Calculated properties

[r²SCAN+rVV10] single adatom of Mo on Cu(111) with one quarter of its top-layer sites taken by Pd (remark: the added element's arrangement is assumed): nearest-neighbor Cu distance at the lowest-energy site = 2.54 Å, Δz from the clean surface's topmost atom, at the most stable binding site = 1.96 Å, Bader charge in the most favourable adsorption site = 0.46 e, magnitude of the adatom's Hirshfeld magnetic moment (spin only) at the lowest-energy site = 4.23 μ_B
[a collision-limit estimate on ωB97M(2)//PBE0-D3(BJ)] gas-phase reaction AuMe(C2H4) → AuMe + C2H4 (remark: not checked against measurements): log10 of an upper bound on the high-pressure rate constant in s⁻¹ at 200 °C = 3.5, log10 of an upper bound on the high-pressure rate constant in s⁻¹ at 300 °C = 5.8, log10 of an upper bound on the high-pressure rate constant in s⁻¹ at 400 °C = 7.4
[LDA] polar orthorhombic (Pca21) ZrO2 with Mg on 3.12% of the cation sites and compensating vacancies on 1.56% of the O sites, (111) film at -2% biaxial strain, one quasi-random Zr31MgO63 cell, uniform polarization reversal with the polar and spacer layers swapping roles (remark: not checked against measurements): energy barrier for polarization reversal = 39.0 meV per formula unit, ΔE between final and initial polarization states, E_final − E_initial, with dopants kept on their original sites = 29.4 meV per formula unit, ½ΔP on switching, c-axis component = 54.9 μC cm⁻²
[PBE0-D3(BJ)//ωB97X-D3(BJ)] the gas-phase dissociation Ti(SiMe3)Cl3 → TiCl3 + SiMe3 (remark: not checked against measurements): BDE at 0 K = 1.83 eV
[ωB97M-V//ωB97X-D3(BJ)] gaseous GeFBr, name: bromofluorogermylene: spin multiplicity of the ground state = 1
[rev-vdW-DF2//r²SCAN+rVV10] clean Si(001)-(2×1) apart from the reaction site, reaction SiH2Cl* → SiH2* + Cl* (decomposition of an adsorbed fragment; the group's Cl moves to a surface Si atom that is three or more bonds from its site, and its Si atom bonds to a surface Si atom that is two bonds from its site) at the two atoms of one dimer (Si-SiH2Cl and Si-Cl), 2.36 nm² slab cell (remark: r2SCAN+rVV10 missed its lab check on barriers; a state with two lone dangling bonds may have a lower, spin-polarized form): energy barrier = 0.57 eV, energy barrier of the reverse step = 0.92 eV
[rev-vdW-DF2] Al2O3(0001) (α phase, clean surface), ordered monolayer of the phosphonic acid C6H6F9O3P (R-PO(OH)2 → RPO3H* + H*, R = 1H,1H,2H,2H-perfluorohexyl, H* on a surface anion), packing density 2.56 molecules/nm², 1 per supercell (remark: not checked against measurements; protons moved, so the layer isn't quite the equation's product; includes a rearrangement of the surface): reaction energy per molecule relative to the uncoated surface and gas-phase molecules (negative = favorable) = -4.66 eV, reaction energy per unit area relative to the uncoated surface and gas-phase molecules (negative = favorable) = -11.9 eV/nm²
[r2SCAN] boron nitride (BN) (space group F-43m), (111)[-1-12] shear loading, all other σ_ij = 0: true shear stress τ at γ = 1.4% = 5.13 GPa, true shear stress τ at γ = 3.5% = 13.1 GPa, true shear stress τ at γ = 7% = 27.0 GPa, true shear stress τ at γ = 10.5% = 41.4 GPa, true shear stress τ at γ = 14% = 56.0 GPa, true shear stress τ at γ = 17.5% = 70.1 GPa